DFT results

1. MgRh₂ (Fd3̄m): PET-OMat-S (machine-learned potential) longitudinal speed of sound in a polycrystal 5.541 km/s, transverse speed of sound in a polycrystal 2.857 km/s, elastic Debye temperature 376.6 K
2. TaNb3V (Cm): GGA-PBEsol longitudinal speed of sound in a polycrystal 4.808 km/s, transverse speed of sound in a polycrystal 1.872 km/s, elastic Debye temperature 247.3 K
3. Au2Ga2SeS3 (Cm): GGA-PBEsol longitudinal speed of sound in a polycrystal 2.743 km/s, transverse speed of sound in a polycrystal 1.301 km/s, elastic Debye temperature 151.6 K
4. Fe₅Si (Cmmm): GGA-PBEsol (remark: doubtful: it relaxed to a cell whose proportions differ from the given one's by over 8%) longitudinal speed of sound in a polycrystal 6.993 km/s, transverse speed of sound in a polycrystal 3.781 km/s, elastic Debye temperature 572.2 K
5. MoGeSi (C2/c): GGA-PBEsol longitudinal speed of sound in a polycrystal 6.517 km/s, transverse speed of sound in a polycrystal 3.618 km/s, elastic Debye temperature 497.1 K
6. Mg₆SiO₈ (Fm3̄m): PET-OMat-S (machine-learned potential) longitudinal speed of sound in a polycrystal 9.179 km/s, transverse speed of sound in a polycrystal 5.606 km/s, elastic Debye temperature 858.1 K
7. Ga₄AlP₃As₂ (Imm2): GGA-PBEsol longitudinal speed of sound in a polycrystal 5.749 km/s, transverse speed of sound in a polycrystal 3.322 km/s, elastic Debye temperature 397.0 K
8. trimanganese silicide (Pm3̄n): PET-OMat-S (machine-learned potential) longitudinal speed of sound in a polycrystal 7.040 km/s, transverse speed of sound in a polycrystal 4.090 km/s, elastic Debye temperature 607.8 K
9. MgTaIrZn (F-43m): GGA-PBEsol longitudinal speed of sound in a polycrystal 4.571 km/s, transverse speed of sound in a polycrystal 2.237 km/s, elastic Debye temperature 301.0 K
10. IrPtAl₄ (C2/m): GGA-PBEsol longitudinal speed of sound in a polycrystal 5.449 km/s, transverse speed of sound in a polycrystal 2.934 km/s, elastic Debye temperature 402.0 K
11. TiWP (Pmmn): GGA-PBEsol longitudinal speed of sound in a polycrystal 5.862 km/s, transverse speed of sound in a polycrystal 3.101 km/s, elastic Debye temperature 422.4 K
12. Mg₂Y₂AgAu₃ (I4mm): GGA-PBEsol longitudinal speed of sound in a polycrystal 3.625 km/s, transverse speed of sound in a polycrystal 1.837 km/s, elastic Debye temperature 225.6 K
13. PtGaSi (F4̄3m): PET-MAD-S 1.6 (machine-learned potential) longitudinal speed of sound in a polycrystal 4.023 km/s, transverse speed of sound in a polycrystal 1.497 km/s, elastic Debye temperature 198.3 K
14. Ga3AlSb3As (Pm): PET-OMat-S (machine-learned potential) longitudinal speed of sound in a polycrystal 4.192 km/s, transverse speed of sound in a polycrystal 2.448 km/s, elastic Debye temperature 264.4 K
15. Y₆Al₂O (Fm3̄m): SevenNet-l3i5 (machine-learned potential) longitudinal speed of sound in a polycrystal 4.252 km/s, transverse speed of sound in a polycrystal 2.067 km/s, elastic Debye temperature 238.7 K
16. CrIr₂ (C2/m): GGA-PBEsol longitudinal speed of sound in a polycrystal 5.719 km/s, transverse speed of sound in a polycrystal 3.301 km/s, elastic Debye temperature 461.5 K